compound, case, theory, remark, result
a free-standing (010) film of 6 cation layers cut from polar orthorhombic (Pca21) Hf0.5Zr0.5O2, "polar axis c, Hf and Zr in alternate planes, with 2 × (O replaced by NH) on each face per 27 Å² cell", one-shot HSE06 on r2SCAN+rVV10 orbitals and geometries, this method missed its lab check; sensitive to the arrangement of H; the k-mesh can miss a band edge, bulk-referenced ionization potential (average of the two surfaces) 6.96 eV
unsupported (0001) slab of corundum-type α-Al2O3 (space group R-3c) containing 8 cation layers, "Miller indices based on a 4.8 × 4.8 × 13.0 Å unit cell, replacement of 3 O with 2 N, 1 such per 20 Å² cell on each surface", one-shot HSE06 on r2SCAN+rVV10 orbitals and geometries, not checked against measurements; it may have no barrier to the lower form; only metastable; the k-mesh can miss a band edge, ionization energy of the surface with the higher vacuum level 7.48 eV; ionisation energy I measured to the lower of the slab's two vacuum levels 6.27 eV; electron affinity of the surface with the higher vacuum level 3.89 eV; EA (lower-vacuum-level face) 2.68 eV; calculated band gap (counting any surface states) 3.59 eV